First-principles data

We ran HSE06 on Ti6CuTeSe (space group P-6) and found that its V/N is 16.5 Å³ per atom.
We ran r²SCAN+rVV10 on PbGe2Cl6 (space group No. 12) (-3% uniaxial deformation along [100]) and found that its lattice constant a is 12.58 angstrom, its b-axis lattice constant is 7.789 angstrom, its c is 6.010 angstrom, its mass density is 3.351 g cm⁻³, its average nearest-neighbor distance ⟨d_NN⟩ is 2.397 angstrom and its distance from germanium to the closest atom in its first coordination shell is 2.333 angstrom.
We ran PBEsol on NbPt5Zn2 (space group I4/mmm) (-3% biaxial strain in the (001) plane, other dimensions held) and found that its DOS within ~0.2 eV of E_F is 0.384 states/eV per atom, its total energy per atom referenced to zero strain is 48.30 meV/atom and its average in-plane normal stress (+ tensile, − compressive) is -18.89 GPa.
When C3H5F5NNb (space group Pna21) is calculated with optB88-vdW, the calculated E_g (direct) is 4.719 eV.
When Tl2TeCl4Br2 (space group No. 139) is calculated with GLLB-SC, the calculated E_g (direct) is 3.844 eV.
When Cu2Sc2Se2TeS (space group No. 1) (cell parameters taken from Cu2Al2Se2TeS) is calculated with r2SCAN, the m_e* is 1.05 m_e.
We ran PET-OMAD-S (machine-learned potential) on TaP (space group No. 225) and found that its V/N is 15.8 Å³ per atom.
We ran EAM (force field) on TaMoCo5Pt (space group No. 1) and found that its aggregate shear-wave velocity V_S is 1.874 km s⁻¹ and its Debye temperature (elastic) is 270.1 K.
We ran r2SCAN on CrZn (space group No. 129) and found that its mass density is 7.690 g cm⁻³, its average nearest-neighbor distance ⟨d_NN⟩ is 2.451 angstrom, its lattice constant a is 2.931 angstrom, its c is 5.900 angstrom and its mean distance between the zinc site and the 14 closest atoms is 2.756 angstrom.
When FeIn2S4 (space group No. 82) is calculated with r2SCAN, the maximum local spin moment is 3.355 μB.
When tetragonal ZrO2 (applied [001]–[110] shear of +0.75%) is calculated with r2SCAN, the m_e* is 0.83 m_e.
When Pt3S3TeSe2 (space group Cm) (-1.6% biaxial strain in the (001) plane) is calculated with HSEsol, the calculated energy band gap is 0.00 eV.
We ran r2SCAN on NbCo6Ti5 (space group No. 65) (remark: doubtful) and found that its isotropic shear modulus μ (Hill approximation) is 77.28 GPa, its E_VRH is 200.9 GPa, its Hill-averaged Poisson ratio is 0.299, its longitudinal wave speed c_L in a polycrystal is 6.208 km s⁻¹, its aggregate shear-wave velocity V_S is 3.322 km s⁻¹ and its Debye temperature (elastic) is 463.3 K.
When ZrGeSiN4 (space group No. 74) is calculated with HSE06, the m_e* is 0.41 m_e.
When Mn6CAs2 (space group P-31m) (at 10 GPa) is calculated with MACE-MPA-0 (machine-learned potential), the V/N is 11.4 Å³ per atom.
When Cs2NaScCl6 double perovskite (space group No. 225) (+2% biaxial strain parallel to (001)) is calculated with LDA (remark: doubtful: the result may have an error that comes from the set-up or the analysis), the m_e* is 2.48 m_e.